{"formula": "gaseous Se(iPr)Cl", "case": "name: chloro(isopropyl)selenium", "xc": "G0W0@ωB97X-D3(BJ)//ωB97X-D3(BJ)", "remark": "not checked against measurements", "binding energy of the occupied level numbered 12 from the HOMO, degenerate sets counted once [eV]": 21.6, "binding energy of the occupied level numbered 13 from the HOMO, degenerate sets counted once [eV]": 22.8, "binding energy of the occupied level numbered 14 from the HOMO, degenerate sets counted once [eV]": 25.2, "binding energy of the occupied level numbered 15 from the HOMO, degenerate sets counted once [eV]": 26.2}